1. rhombohedral C₈H₁₂FeK₂N₁₂ (space group R-3): r2SCAN+rVV10 average Bader charge of K 0.88 e, average Bader charge of Fe 1.03 e, average Bader charge of C 1.05 e, average Bader charge of N -1.42 e, average Bader charge of H 0.48 e
2. CaNiAuSi2 (space group I-4m2): r²SCAN average Bader charge of Ca 1.41 e, average Bader charge of Ni -0.26 e, average Bader charge of Au -1.28 e, average Bader charge of Si 0.07 e
3. tetragonal ZnGa₄Al₁₅ (space group P4/mmm): r²SCAN average Bader charge of Zn -0.61 e, average Bader charge of Ga -0.88 e, average Bader charge of Al 0.28 e
4. tetragonal BaMg₈Zn₄ (space group I4/mmm): r²SCAN average Bader charge of Ba 0.91 e, average Bader charge of Zn -2.18 e
5. monoclinic ThPo₂Cl₂ (space group C2/m): r2SCAN+rVV10 average Bader charge of Th 2.24 e, average Bader charge of Po -0.41 e, average Bader charge of Cl -0.71 e
6. rhombohedral AuSbTe₂ (space group R-3m): r2SCAN+rVV10 average Bader charge of Au -0.24 e, average Bader charge of Sb 0.41 e, average Bader charge of Te -0.09 e
7. cubic ScFePd₆ (space group Fm-3m): r²SCAN average Bader charge of Sc 1.65 e, average Bader charge of Fe 0.85 e, average Bader charge of Pd -0.42 e
8. TiPdAg2 (space group P4mm): r²SCAN average Bader charge of Ti 1.27 e, average Bader charge of Pd -0.78 e, average Bader charge of Ag -0.24 e